the reaction Si2Cl6* → SiCl2SiCl3* + Cl* on Si-terminated IrSi(011) (axes b < a < c) precovered with 3.8 PF3 per nm², 1.57 nm² cell by rev-vdW-DF2 (remark: the saddle has no imaginary mode on a rigid slab; the saddle is mainly another motion than the bond's breaking) => Si-Cl distance in the transition state (breaking bond) 3.09 Å, net Bader charge on the adsorbate in the transition state -0.69 e, zero-point correction to the forward barrier -0.03 eV
the reaction SiClF* → SiF* + Cl* on Si-terminated HfSi(210) (axes b < c < a) by rev-vdW-DF2 => Si-Cl distance in the transition state (breaking bond) 2.79 Å, magnitude of the transition state's imaginary frequency (rigid slab) 71 cm-1, net Bader charge on the adsorbate in the transition state -0.73 e, zero-point correction to the forward barrier -0.01 eV